Calculated properties

| Compound | Space group | Method | Result |
|---|---|---|---|
| triclinic C19H16O2 | P-1, #2 | r²SCAN+rVV10 | elastic constant (C24) -2.1 GPa; elastic constant (C25) 1.3 GPa; elastic constant (C26) 1.2 GPa; elastic constant (C34) -0.8 GPa; elastic constant (C35) -0.1 GPa; elastic constant (C36) 0.8 GPa |
| C14H14Cu2I2N4 | P-1 | r²SCAN+rVV10 | elastic constant (C45) -0.8 GPa; elastic constant (C46) 0.2 GPa; elastic constant (C56) -1.2 GPa |
| monoclinic VAs3O9 | Cc, #9 | r²SCAN+U | elastic constant (C46) 3.3 GPa |
| monoclinic AlCl3 | C2/m, #12 | r²SCAN+rVV10 | elastic constant (C46) -1.6 GPa |